Crystal & Symmetry & Case & Functional & Result \\
\hline
KLiNb2Se4 & P-3m1 & +2% uniaxial strain along [11-20] & PBEsol & E$_{strain}$ 2.780 meV atom⁻¹; stress along the uniaxial loading direction (positive for tension) 2.209 GPa \\
CdZnSSe & Pmm2 & (100) biaxial strain, ε = +2.25% & PBE+D3 & E$_{strain}$ 8.023 meV atom⁻¹; average in-plane stress (tensile positive) 2.408 GPa \\